r2SCAN+rVV10 run on AgI₈Br [C2] finished: magnetic moment = 0.00 μB per atom
r2SCAN+U run on NiF3 [Fd-3m] finished: magnetic moment = 0.25 μB per atom
r2SCAN+rVV10 run on BaMg₂Br₆ [P3̄1m] finished: magnetic moment = 0.00 μB per atom
r2SCAN meta-GGA run on Sr2CoIrO6 [I4/m] finished: D_calc = 7.21 g/cm^3, energy of cohesion = 5.21 eV per atom, D(EF) = 0.31 per eV per atom
r2SCAN meta-GGA run on Mg₂Al₂Si₂O₉ [P3̄c1] finished: electronic contribution to the dielectric constant from r2SCAN = 3.10
r2SCAN+D4 run on AsF₃ [P6₃] finished: D_calc = 3.21 g/cm^3, energy relative to competing phases = 15 meV/atom
r2SCAN meta-GGA run on Mg2H(BH4)3 [R32] finished: D_calc = 0.57 g/cm^3, energy relative to competing phases = 14 meV/atom, energy of cohesion = 3.15 eV per atom
HSEsol run on Cs₂RbI₃ [P3̄m1] finished: theoretical Eg (direct) = 4.83 eV, theoretical band gap with SOC = 4.49 eV, D_calc = 3.78 g/cm^3, energy relative to competing phases = 1 meV/atom
r2SCAN meta-GGA run on Co3CrO4(OH)4 [P212121] finished: magnetic moment = 0.00 μB per atom
r2SCAN meta-GGA run on MoAl5B2C2 [P-6m2], no spin finished: volume = 12.2 Å³/atom
r2SCAN meta-GGA run on LaNb3O6 [Immm] finished: largest atom-resolved magnetic moment = 0.27 Bohr magnetons, magnetization = 0.09 T, abs(P(EF)) = 86 %, min(E_non-FM) − EFM = 4 meV per magnetic atom
r2SCAN meta-GGA run on Nb₆IrSi [C2] finished: heat of formation = -0.33 eV per atom